[B3LYP-D4/C-PCM] aqueous species Si(OH)3–SiH(SiH3)2, reactant, before attack at the bond written as a dash: Si-Si distance (bond to the leaving group) = 2.336 Å
[r2SCAN+rVV10] HfO2:Gd (Pca2₁, 6.25% cation-site substitution, 1.56% of O sites vacant for charge balance), polar-phase (001) in-plane lattice, ε∥ = -2%, this phase in its lowest-energy epitaxial orientation, single quasirandom Hf30Gd2O63 supercell: mean Bader charge of Gd = 2.19 e, mean Bader charge of Hf = 2.73 e, mean Bader charge of O = -1.37 e
[rev-vdW-DF2 with HSE06 band edges] cristobalite-like germanium(IV) selenide [I-42d], Sr_Ge, chemical potentials referenced to the elemental phases (remark: not converged with the cell's size; not checked against measurements): formation energy with Fermi level in mid gap = -1.36 eV, most stable charge with Fermi level in mid gap = 0.00 e
[hybrid DFT (HSE06)] interstitial F in amorphous In-Ga oxide (In:Ga = 1:5), mean over 5 sites with 2 Ga around the defect's anion (remark: a learned potential made the glass; not checked against measurements; a lower hop is often missed; one hop doesn't show how mobile it is): lowest single-hop barrier (charge -1, F moves to another place) = 1.07 eV
[RPBE//r2SCAN+rVV10] amorphous SiO2 with 4.1 OH groups per square nanometer, reaction O-H* + O-Sb(NMe2)2* → (O)2Sb(NMe2)* + HNMe2 (later ligand exchange; following O-H* + Sb(NMe2)3 → O-Sb(NMe2)2* + HNMe2; the grafted Sb is bonded to one O of the surface), in-plane supercell area 1.45 nm² (remark: r2SCAN+rVV10 missed its lab check on barriers; may be largely strain; one patch of a glass that a learned potential made): activation barrier = 0.38 eV, reverse barrier (from the adsorbed products) = 0.00 eV, overall barrier (largest rise from any state to a later one, desorption included) = 0.38 eV
[HSE06 on r2SCAN geometries] amorphous In-Zn mixed oxide with a molar In-to-Zn ratio of 5:1, O atom (bonded to 3 In; 3.68 Å from the defect) at an O vacancy with one H 3.4 Å away (charge -1; as H on metal; the missing O was bonded to 3 In and 1 Zn; the metals nearest to the vacant site are In at 1.7 Å, In at 2.0 Å, In at 2.4 Å, In at 2.5 Å and Zn at 3.7 Å) (remark: such values missed their lab check; a learned potential made the glass; the structure isn't a minimum in HSE06; it may ionize in a larger cell; metals trap two of the electrons, and in HSE06 such forms are almost never as stable as charge +1): quadrupole coupling C_Q of ¹⁷O = 5.50 MHz
[RPBE on r2SCAN geometries] HfB2 [P6/mmm], Os migration by the interstitial mechanism (remark: not checked against measurements; may not be converged with the cell's size): solution energy at the highest saddle (against bulk Os) = 13.22 eV
[r2SCAN+rVV10//rev-vdW-DF2] CCHCH2CHCCH2CH2CO* + O* -> CCHCH2CHCCHCH2CO* + OH* on Pt (111) (remark: not checked against measurements): reaction energy (each species adsorbed separately) = 0.02 eV
[PBE0-D3(BJ)] gas-phase reaction VBr4 + NH3 → VBr3(NH2) + HBr (remark: not checked against measurements): reaction entropy at 298 K and 1 bar = 15 J/(mol K)
[optB88-vdW on rev-vdW-DF2 geometries] adsorbate-free rutile-type SnO2(110), ordered monolayer of the carboxylic acid C13H23F3O2 (R-COOH → RCOO* + H*, R = 12,12,12-trifluorododecyl, H* on a surface anion) (remark: not checked against measurements; sensitive to the slab's thickness; a small difference, which magnifies errors; at one density or more, not every molecule is bonded to the surface; at one density or more, protons moved, so the layer isn't quite the equation's product): reaction energy per added molecule (on going from 3.11 to 4.66 per nm², negative if favourable) = -2.3 eV
[r2SCAN+rVV10//rev-vdW-DF2] dissociation of adsorbed MoI4 into MoI3* and I* on Si-terminated Mo3Si(110) bearing 7.4 CH3 per nm², slab cell with a surface area of 1.35 nm² (remark: the same calculation in rev-vdW-DF2 missed its lab check on clean surfaces' barriers; the layer has a lower arrangement that the search missed; the layer rearranges into a higher form than its reference, and a lower one may exist; any barrier to entering the layer is left out; only an estimate, as no saddle converged): energy of the transition state relative to the gas-phase reactant = -0.26 eV
[HISS] vacant N site near the interface of Si3N4 on both polar faces of GaN, 6.0 Å from the Si3N4/N-face GaN(000-1) interface (interface 2), on the GaN side (remark: one site in one model; a metastable level in HSE06; the same calculation in HSE06 missed its lab check): transition level above valence band of GaN (+3/+2) = 0.73 eV, transition level above valence band of GaN (+2/+1) = 0.70 eV
[LAK on r2SCAN geometries] amorphous In-Zn mixed oxide with a molar In-to-Zn ratio of 2:1, O atom (bonded to 1 In and 2 Zn at 1.94 to 2.08 Å), defect-free, melt-quenched sample 7 (remark: such values missed their lab check; a learned potential made the glass): quadrupole coupling C_Q of ¹⁷O = 5.93 MHz
[rev-vdW-DF2] SiHI2 adsorbed on Si-terminated NiSi2(111) precovered with 5.2 CH2CHCH2 per nm², 1.15 nm² cell (remark: the layer rearranges into a higher form than its reference, and a lower one may exist; the layer has a lower arrangement that the search missed; the search may have missed a lower arrangement of the layer): shortest bond from adsorbate Si to surface Si = 2.41 Å, I-Si bond length within the adsorbate = 2.52 Å, Si-H bond length within the adsorbate = 1.49 Å
[hybrid DFT (HSE06)] monoclinic HfO2 [P21/c], Lu on Hf's site next to Y on Hf's site, in its lowest form at each charge (remark: not checked against measurements): relaxation volume (charge 0) = 11.4 Å³, slope of the formation energy with tensile biaxial strain in the (001) plane (charge 0) = -263 meV/%, slope of the formation energy with tensile strain under uniaxial stress along [100] (charge 0) = -120 meV/%
[hybrid DFT (HSE06)] corundum (aluminium oxide), C_Al-Ga_Al, charge +2, spin 1/2, about C1 symmetry, nucleus: Al with 6 O at 1.86 to 2.02 Å, 2.02 Å from the atom with the most spin (remark: the isotropic part lacks core polarization): isotropic ²⁷Al hyperfine coupling a = -10.3 MHz, axial ²⁷Al hyperfine coupling b (A∥ = a + 2b) = 0.93 MHz
[DFT (r2SCAN)] amorphous 2:3:1 indium-gallium-zinc oxide, O atom (neighbours In at 2.05 Å (which has 5 O), In at 2.08 Å (6 O), In at 2.13 Å (6 O)), defect-free, melt-quenched sample 5 (remark: not checked against measurements; a learned potential made the glass): initial-state O 1s binding-energy shift (relative to its element's mean in the defect-free film) = -0.61 eV
[DFT (r2SCAN)] zinc monoxide [P63mc], wurtzite, [0001] tension at a fixed hydrostatic pressure of 4 GPa, other stress components relaxed, stress and strain relative to the hydrostatic state: transverse strain (along [2-1-10], at 1% tensile strain) = -0.4 %, transverse strain (along [2-1-10], at 2.5% tensile strain) = -0.9 %, transverse strain (along [2-1-10], at 5% tensile strain) = -1.8 %, transverse strain (along [2-1-10], at 7.5% tensile strain) = -2.6 %, transverse strain (along [2-1-10], at 10% tensile strain) = -3.3 %, transverse strain (along [2-1-10], at 12.5% tensile strain) = -4.0 %
[r2SCAN on HSE06 geometries] monoclinic zirconium oxide, F_O-Ga_Zr, charge -1, spin 1/2, on the O site with 3 Zr at a mean 2.09 Å, about C1 symmetry, nucleus: O with 2 Zr at 2.03 to 2.06 Å and 1 Ga at 2.07 Å, 2.07 Å from the atom with the most spin (remark: this charge is never the stable one; in a test radical the isotropic part was over 25% off the all-electron value): isotropic ¹⁷O hyperfine coupling a = -36.1 MHz, axial ¹⁷O hyperfine coupling b (A∥ = a + 2b) = -5.55 MHz
[DFT (r2SCAN)] amorphous Ga-Zn mixed oxide with a molar Ga-to-Zn ratio of 5:1, O atom (bonded to 3 Ga; 3.81 Å from the defect) at interstitial H (charge -1; as H on metal; nearest metals Ga at 1.7 Å, Ga at 1.9 Å, Ga at 2.7 Å, Ga at 3.3 Å and Ga at 3.4 Å) (remark: not checked against measurements; a learned potential made the glass; usually not the lowest form at this charge; without the cell's charged background, about 0.2 eV higher per unit of positive charge; with the core hole its sign may differ): initial-state O 1s binding-energy shift (relative to its element's mean in the defect-free film) = 0.01 eV, initial-state O 1s binding-energy shift (relative to the same atom without the defect) = -0.05 eV
[HSE06 band edges on the r2SCAN+rVV10 line-up] ferroelectric Pca2_1 Hf0.5Zr0.5O2(001) film sandwiched between W(110) electrodes under short-circuit conditions, 8 cation planes thick, ordered alloy, bcc W strained to fit the film, single domain, polarization counted from cubic fluorite, with Ge in place of all the outermost cations at its top interface, polarized toward the top interface (remark: this method missed its lab check; an interface reacted): electron barrier (interface that the polarization points away from) = 1.89 eV, electron barrier (interface that the polarization points toward) = 1.77 eV, hole barrier (interface that the polarization points away from) = 3.86 eV, hole barrier (interface that the polarization points toward) = 3.99 eV
[ωB97M-V/SMD//B3LYP-D4] the aqueous cleavage of the Zr-N bond of ZrF3-NHZr(OH)3 (a cluster model of the oxidised surface of a nitride of Zr) by HF with H3O⁺, 3 further explicit waters, etchant at 1 mol/L, its parts already together, a path on which the metal first binds the new group (remark: this method missed its lab check; the metal has fewer neighbors than in many solids, so may react far more easily than its film; the metal may hold too few waters; ωB97M-V's barriers on metals are below measured ones; forms with a further bridge, which can be much lower, were left out): gas-phase electronic part of the Gibbs energy barrier at 25 °C = 19.3 kJ/mol, continuum solvation part of the Gibbs energy barrier at 25 °C = 34.5 kJ/mol, zero-point part of the Gibbs energy barrier at 25 °C = -5.6 kJ/mol, thermal enthalpy part of the Gibbs energy barrier at 25 °C = 1.8 kJ/mol, entropic (-TΔS) part of the Gibbs energy barrier at 25 °C = -3.7 kJ/mol
[RPBE] dangling bond on an N atom bonded to three Ga, near the HfO2–GaN(0001) interface, 1.2 Å into the GaN from interface 2, the N face, (000-1), of GaN against HfO2, total charge 0, reaction: N• + H2 → N-H + H (remark: one path at one site in one model; not checked against measurements): reaction energy from separated reactants to separated products = 0.30 eV
[hybrid DFT (HSE06)] wurtzite GaN [P63mc], As on N's site next to B on Ga's site, charge +1, spin 1/2, about Cs symmetry, nucleus: N with 4 Ga at 1.93 to 1.96 Å, 3.38 Å from the atom with the most spin, mean of 2 alike: net p spin on the atom (in its PAW sphere) = 0.025 electrons